Q: What does PBEsol give for ScGe₂TaO₆ (Amm2)?
A: The static dielectric constant is 25.8.

Task: estimate the optB88-vdW result for Zn4S2SeTe (I-4).
Answer: volume 23.0 Å³ per atom

Task: estimate the SOGGA result for Cu₂Te₂S (C2/m) (-1.5% biaxial strain in the (001) plane).
Answer: calculated band gap 0.00 eV

Task: estimate the LDA result for ZnHg3Se4 (Amm2) (remark: without LO-TO splitting).
Answer: highest zone-center phonon frequency 199 cm⁻¹

Q: What does r2SCAN-L give for B1 TaC?
A: The density of states within about 0.2 eV of the Fermi level is 0.319 states/eV per atom and the mean Fermi velocity is 9.387 10⁵ m/s.

Q: What does HSE06 give for SrMg2Bi2 (I4/mmm)?
A: The lattice constant a is 4.563 Å, the lattice constant c is 14.88 Å, the density is 5.939 g/cm³ and the mean distance to the nearest neighbour is 3.104 Å.

Q: What does PBEsol give for LaScSbTe (R3m)?
A: The volume is 28.6 Å³ per atom.

Q: What does LDA give for NaAlSe₂S (Cm)?
A: The formation energy is -0.71 eV per atom.